When gaseous MgCp(tBu) (name: (tert-butyl)(cyclopentadienyl)magnesium) is calculated with G0W0@ωB97X-D3(BJ)//ωB97X-D3(BJ) (remark: not checked against measurements), the vertical ionization energy from occupied level 14 (counted from the HOMO, degenerate levels as one) is 21.7 eV, the vertical ionization energy from occupied level 15 (counted from the HOMO, degenerate levels as one) is 22.5 eV, the vertical ionization energy from occupied level 16 (counted from the HOMO, degenerate levels as one) is 24.4 eV and the vertical ionization energy from occupied level 17 (counted from the HOMO, degenerate levels as one) is 27.0 eV.
When a Li–Ti defect pair (Li$_{\mathrm{i}}$–Ti$_{\mathrm{Hf}}$) in monoclinic HfO$_2$ (charge -1, spin 1, about C1 symmetry, nucleus: O with 3 Hf at 2.09 to 2.18 Å and 1 Ti at 2.19 Å, 2.19 Å from the atom with the most spin) is calculated with r2SCAN on HSE06 geometries (remark: in a test radical the isotropic part was over 25% off the all-electron value), the ¹⁷O hyperfine coupling (A$_{xx}$ + A$_{yy}$ + A$_{zz}$)/3 is 0.47 MHz and the A$_{dip}$(¹⁷O) (A∥ = A$_{iso}$ + 2A_dip) is 0.77 MHz.
When S on Se's site in MgZnSe2 (P-4m2) (an ordered alloy, in the growth that favours it most, with chemical potentials relative to the elements of -0.52 eV for S and -0.07 eV for Se) is calculated with r2SCAN+rVV10 with HSE06 band edges (remark: not checked against measurements), the E$_{form}$ at the VBM (q = +2) is 0.94 eV, the E$_{form}$ at the VBM (q = 0) is 0.17 eV and the formation energy ΔE$_f$ with the Fermi level at the center of the bandgap is 0.17 eV.
When Re replacing Si (Re$_{\mathrm{Si}}$) in CN$_4$Si$_2$ (Aea2, orthorhombic) is calculated with HSE06 hybrid DFT, the nearest-neighbour Re–N distance, charge state -1 is 1.91 Å, the displacement of Re from the lattice site in charge state -1 is 0.43 Å, the nearest-neighbour Re–N distance, charge state -3 is 1.65 Å and the displacement of Re from the lattice site in charge state -3 is 1.35 Å.
When the band of the torsion of OH bonded to Hf (the lower in wavenumber of 2 such; one mode per cell) at the reacting site after the step O-Hf(C5H5)(NMe2)(OH)* + H2O → O-Hf(C5H5)(OH)2* + HNMe2 (earlier: HfCp(NMe2)3 binds at O-H and loses NMe2 as HNMe2, then H2O replaces the grafted group's NMe2 with OH, releasing HNMe2) on low-cristobalite SiO$_2$(101) (single-silanol coverage: 4.9 nm⁻²) (in-plane cell area of 1.6 nm²) is calculated with GGA-PBEsol (remark: not checked against measurements; the product may have lower forms; less sure, as it couples to atoms that were held), the surface-normal component of the infrared intensity per cell is 33 km/mol.
When Ge at the Σ9 (221)[1-10] symmetric tilt grain boundary in bcc Mo (most stable site, one solute atom per 0.89 nm²) is calculated with r2SCAN meta-GGA, the distance from the Ge solute to the nearest Mo atom is 2.44 Å, the Bader charge of the Ge solute is -0.72 e and the Voronoi cell volume of the Ge solute is 14.7 Å3.
We ran r2SCAN meta-GGA on an O atom (bonded to 2 Ga and 1 Zn; 3.10 Å from the defect) at interstitial H (charge +1; as a hydroxyl; nearest metals Zn at 2.4 Å, Zn at 2.5 Å, Zn at 2.6 Å, Ga at 2.9 Å and Zn at 3.2 Å) in amorphous In-Ga-Zn oxide (In:Ga:Zn = 2:1:3) (remark: such values missed their lab check; a learned potential made the glass; includes a lasting rearrangement of the glass) and found that its ¹⁷O quadrupolar coupling constant C_Q is 4.55 MHz and its electric field gradient asymmetry parameter is 0.59.
We ran rev-vdW-DF2 on dissociation of adsorbed Al(CH$_3$CH(CH$_2$)CH$_3$)F$_2$ into adsorbed AlF$_2$ and adsorbed CH$_3$CH(CH$_2$)CH$_3$ on Al-terminated D023-ZrAl$_3$(110) (remark: this method missed its lab check) and found that its reaction barrier measured from the adsorbed reactant is 0.57 eV and its transition-state energy relative to the gas-phase reactant is -1.59 eV.